Simulation summary

Compound & Case & Theory & Remark & Result \\
\hline
Mo(CH$_{3}$)Cl* dissociation to Mo(CH$_{3}$)* + Cl* at the (321) surface of molybdenum & - & harmonic transition-state theory on optB88-vdW//rev-vdW-DF2 & the same calculation in rev-vdW-DF2 missed its lab check on barriers & log10 k$_{fwd}$ (s⁻¹) at 200 °C 12.4; log10 k$_{fwd}$ (s⁻¹) at 300 °C 12.4; log10 k$_{fwd}$ (s⁻¹) at 400 °C 12.5; log10 of the reverse rate constant in s⁻¹ at 300 °C, per site at unit coverages 9.7 \\
gaseous MoH(CO)3⁺ & singlet, cation of: tricarbonylhydridomolybdenum & ωB97X-D3(BJ) & - & Hirshfeld charge on Mo 0.76 e; Hirshfeld charge on H 0.02 e; stockholder (Hirshfeld) charge on each carbon monoxide ligand 0.07 e \\
gaseous FeBr2(CO)4 & name: dibromotetracarbonyliron & ωB97M-V without VV10//ωB97X-D3(BJ) & - & electric dipole moment 0.00 D \\
amorphous indium gallium zinc oxide with an atomic ratio of In:Ga:Zn = 3:1:1 & O atom (neighbours Ga at 1.87 Å (which has 4 O), Zn at 1.99 Å (4 O), In at 2.14 Å (6 O), In at 2.54 Å (6 O)), no defects, quench #3, broadening = 1 eV, energy calibrated to expt. ZnO peak & r²SCAN with half a core hole & not checked against measurements; a learned potential made the glass & O K-edge XANES peak height (absolute cross section, peak 1 of 4) 1.05 Mb; σ$_{peak}$ (O K-edge, 2nd of 4 peaks) 0.95 Mb; O K-edge NEXAFS cross section at the 3rd of 4 maxima 1.06 Mb; O K-edge XAS peak cross-section (peak 4 of 4) 0.62 Mb \\